{"formula": "triclinic C2H14CuF8N2O4V2", "sg": "P-1, #2", "xc": "r2SCAN+U+rVV10", "F 2p PDOS per atom integrated over occupied states": 5.6, "centre of gravity of the occupied F 2p states with respect to the top of the valence band [eV]": -4.63}
{"formula": "Li4CrAsO6", "sg": "C2", "xc": "r2SCAN+U", "O 2p PDOS per atom integrated over occupied states": 5.1, "centre of gravity of the occupied O 2p states with respect to the top of the valence band [eV]": -3.24}
{"formula": "tetragonal ClCuLi4O15V5", "sg": "P4, #75", "xc": "r2SCAN+U", "Cl 3p PDOS per atom integrated over occupied states": 5.7, "centre of gravity of the occupied Cl 3p states with respect to the top of the valence band [eV]": -2.06}
{"formula": "orthorhombic Co3GaNd3", "sg": "Cmcm, #63", "xc": "DFT (r2SCAN)", "Ga 4p PDOS per atom integrated over occupied states": 2.5, "centroid of the occupied Ga 4p PDOS (EF = 0) [eV]": -2.41}